Computed values

* a 4-atom Ni cluster on a free monolayer of MoS2, with one top S in 16 missing, lowest form found, unreacted with the surface: rev-vdW-DF2 (remark: the same calculation in r2SCAN+rVV10 missed its lab check; the program warned about an electronic state) per-atom atomization energy of the supported cluster, to free atoms and the bare surface 3.83 eV
* a 6-atom Al cluster on monolayer WSe2, lowest form found, unreacted with the surface: HSE06+D3(BJ)//r²SCAN+rVV10 (remark: the same calculation in r2SCAN+rVV10 missed its lab check) per-atom atomization energy of the supported cluster, to free atoms and the bare surface 2.35 eV, energy to split into supported clusters of 4 and 2 atoms 2.53 eV
* Pt_2 on clean Si(100)-p(2×2) with buckled dimers, lowest form found, including any reaction with the surface: HSE06+D3(BJ)//r²SCAN+rVV10 (remark: the same calculation in r2SCAN+rVV10 missed its lab check; it reacts with the surface, and a lower structure may well be missing; the program warned about an electronic state) per-atom atomization energy of the supported cluster, to free atoms and the bare surface 5.26 eV
* a 4-atom Cu cluster on monolayer h-BN, lowest form found, unreacted with the surface: r²SCAN+rVV10 in VASP (remark: this method missed its lab check) per-atom atomization energy of the supported cluster, to free atoms and the bare surface 2.02 eV
* 5-atom Pt cluster on the Ta(110) surface, lowest form found, unreacted with the surface: DFT (PBEsol) (remark: the same calculation in r2SCAN+rVV10 missed its lab check; the program warned about an electronic state) per-atom atomization energy of the supported cluster, to free atoms and the bare surface 7.69 eV
* 5-atom Sn nanocluster on Ru(0001) with O occupying 25% of the hcp hollows in a (2×2) superstructure, lowest form found, unreacted with the surface: DFT (PBEsol) (remark: the same calculation in r2SCAN+rVV10 missed its lab check; the program warned about an electronic state) per-atom atomization energy of the supported cluster, to free atoms and the bare surface 4.45 eV
* platinum cluster (n = 6) on a bare alpha-phase Al2O3(0001) substrate, lowest form found, unreacted with the surface: rev-vdW-DF2 (remark: the same calculation in r2SCAN+rVV10 missed its lab check; the program warned about an electronic state) per-atom atomization energy of the supported cluster, to free atoms and the bare surface 4.27 eV
* Ni_3 cluster on 1L-MoSe2, lowest form found, unreacted with the surface: rev-vdW-DF2 (remark: the same calculation in r2SCAN+rVV10 missed its lab check; rests on an intact structure that is metastable against reacting with the surface; the program warned about an electronic state) per-atom atomization energy of the supported cluster, to free atoms and the bare surface 3.05 eV
* Mo_2/4H-SiC(0001) with each topmost Si atom capped by one H, lowest form found, including any reaction with the surface: HSE06+D3(BJ)//r²SCAN+rVV10 (remark: the same calculation in r2SCAN+rVV10 missed its lab check; it reacts with the surface, and a lower structure may well be missing) per-atom atomization energy of the supported cluster, to free atoms and the bare surface 2.73 eV
* a 4-atom Ru cluster on bare wurtzite ZnO(10-10), lowest form found, unreacted with the surface: HSE06+D3(BJ)//r²SCAN+rVV10 (remark: the same calculation in r2SCAN+rVV10 missed its lab check; the program warned about an electronic state) per-atom atomization energy of the supported cluster, to free atoms and the bare surface 3.35 eV
* cluster of 3 Pt atoms on a single layer of 1T-HfS2, lowest form found, including any reaction with the surface: rev-vdW-DF2 (remark: the same calculation in r2SCAN+rVV10 missed its lab check; it reacts with the surface, and a lower structure may well be missing; the program warned about an electronic state) per-atom atomization energy of the supported cluster, to free atoms and the bare surface 4.84 eV
* 4-atom ruthenium nucleus on the clean monoclinic HfO2(-111) surface, lowest form found, unreacted with the surface: HSE06+D3(BJ)//r²SCAN+rVV10 (remark: the same calculation in r2SCAN+rVV10 missed its lab check; the program warned about an electronic state) per-atom atomization energy of the supported cluster, to free atoms and the bare surface 3.51 eV, energy to split into supported clusters of 2 and 2 atoms 2.28 eV
* cluster of 5 Ni atoms on the clean β-Si3N4(0001) surface, lowest form found, unreacted with the surface: rev-vdW-DF2 (remark: the same calculation in r2SCAN+rVV10 missed its lab check; the program warned about an electronic state; the surface is metastable, as it has a lower form) per-atom atomization energy of the supported cluster, to free atoms and the bare surface 4.55 eV
* 4-atom ruthenium nucleus on the clean monoclinic ZrO2(-111) surface, lowest form found, unreacted with the surface: HSE06+D3(BJ)//r²SCAN+rVV10 (remark: the same calculation in r2SCAN+rVV10 missed its lab check; the program warned about an electronic state) per-atom atomization energy of the supported cluster, to free atoms and the bare surface 3.49 eV, energy to split into supported clusters of 2 and 2 atoms 1.96 eV
* Pt_5 on TiN(111) whose next N layer is fully replaced by NH, lowest form found, unreacted with the surface: DFT (PBEsol) (remark: the same calculation in r2SCAN+rVV10 missed its lab check; a larger cell may hold a lower, longer shape; rests on an intact structure that is metastable against reacting with the surface; the program warned about an electronic state; an idealized termination) per-atom atomization energy of the supported cluster, to free atoms and the bare surface 4.20 eV
* a 4-atom Ru cluster on α-cristobalite SiO2(101) with 4.9 single silanols per nm², lowest form found, unreacted with the surface: HSE06+D3(BJ)//r²SCAN+rVV10 (remark: the same calculation in r2SCAN+rVV10 missed its lab check; rests on an intact structure that is metastable against reacting with the surface) per-atom atomization energy of the supported cluster, to free atoms and the bare surface 2.49 eV, energy to split into supported clusters of 2 and 2 atoms 3.48 eV
* Sn4 cluster adsorbed on the bare (100) surface of distorted cubic TaN, lowest form found, unreacted with the surface: DFT (PBEsol) (remark: the same calculation in r2SCAN+rVV10 missed its lab check; the program warned about an electronic state; a soft, vacancy-free slab, unlike the real crystal) per-atom atomization energy of the supported cluster, to free atoms and the bare surface 3.63 eV
* Pt_2/AlN(10-10) (clean surface), lowest form found, unreacted with the surface: rev-vdW-DF2 (remark: the same calculation in r2SCAN+rVV10 missed its lab check; the program warned about an electronic state) per-atom atomization energy of the supported cluster, to free atoms and the bare surface 4.41 eV
* tungsten cluster (n = 2) on a bare alpha-phase MoO3(010) substrate, lowest form found, unreacted with the surface: HSE06+D3(BJ)//r²SCAN+rVV10 (remark: the same calculation in r2SCAN+rVV10 missed its lab check; a much lower form may have been missed; the program warned about an electronic state) per-atom atomization energy of the supported cluster, to free atoms and the bare surface 6.51 eV
* cluster of 2 Sn atoms on graphene, lowest form found, unreacted with the surface: rev-vdW-DF2 (remark: the same calculation in r2SCAN+rVV10 missed its lab check; the program warned about an electronic state) per-atom atomization energy of the supported cluster, to free atoms and the bare surface 1.51 eV
* Sn_2/MgO(100) (clean surface), lowest form found, unreacted with the surface: DFT (PBEsol) (remark: the same calculation in r2SCAN+rVV10 missed its lab check; the program warned about an electronic state) per-atom atomization energy of the supported cluster, to free atoms and the bare surface 2.43 eV